Q: What does DFT-r2SCAN give for LiNbO3-type manganese metastannate (remark: not the ground state; doubtful)?
A: The average DOS within approximately ±0.4 eV of the Fermi level is 0.037 states/eV per atom and the spin polarization P close to the Fermi level is 74.48 %.

Task: estimate the DFT-PBEsol result for Cd3BeS2Se2 (space group Cmm2) (remark: doubtful).
Answer: direction-averaged hole mass mh (harmonic mean) 0.935 m0

Task: estimate the DFT-PBEsol result for InGaO3 (space group No. 148) (-0.8% uniaxial strain along [1-100]) (remark: doubtful).
Answer: direction-averaged hole mass mh (harmonic mean) 1.652 m0

Task: estimate the DFT-r2SCAN result for VPbS2 (space group No. 194) (-3% biaxial strain in the (11-20) plane).
Answer: E(ε) − E(0) 24.20 meV atom⁻¹ and direction-averaged in-plane stress σip (positive for tension) -6.446 GPa

Task: estimate the PET-OMat-S+D3(BJ) (machine-learned potential) result for HgZnSTe (space group Pmm2) (+0.8% biaxial strain in the (001) plane).
Answer: lowest ω_opt(Γ) (< 0 if imaginary) 29.64 cm^-1

Q: What does MACE-MPA-0 (machine-learned potential) give for ordered Sn0.5Si0.5O2 (space group No. 5) (+3% uniaxial strain along [001])?
A: The average volume per atom is 19.2 A^3/atom.

Task: estimate the LAK result for CsCl-type SiRu (space group Pm-3m) (at 3 GPa).
Answer: average volume per atom 12.5 A^3/atom

Task: estimate the DFT (LDA) result for CsLiPb2Cl6 (space group No. 123) (at 3 GPa).
Answer: CBM effective mass 0.35 m0